At the DFT (PBE) level, orthorhombic GdScO3 (under biaxial strain of +3% in the (001) plane) shows a distance from gadolinium to the furthest atom in its first coordination sphere of 2.985 angstrom and a strain component in the direction normal to (001) of -2.383 %. At the DFT (PBE) level, GdFePt (Imma) shows a distance from gadolinium to the furthest atom in its first coordination sphere of 3.330 angstrom. At the DFT (PBE) level, Gd2EuO3 (Imm2, orthorhombic) (ε_[100] = +4.5%, uniaxial) shows a distance from gadolinium to the furthest atom in its first coordination sphere of 2.346 angstrom and an average lateral strain of -1.352 %.